Computed values

compound; space group; method; result
CsSc2S3; P-3m1; PBEsol; "density 4.03 g/cm³; energy above competing phases 6 meV/atom; states at Fermi level 0.29 per eV per atom"
BaLa5AlSiN2; P4/mmm; r2SCAN; "density 5.64 g/cm³; energy above competing phases 110 meV/atom; cohesive energy 4.76 eV/atom; states at Fermi level 0.43 per eV per atom"
Mn5FeCr6N12; P4/mmm; r2SCAN; "density 6.23 g/cm³; cohesive energy 4.79 eV/atom; states at Fermi level 0.21 per eV per atom"
MgBe3Se4; Amm2; r2SCAN+rVV10; "density 3.96 g/cm³; energy above competing phases 90 meV/atom; cohesive energy 4.02 eV/atom"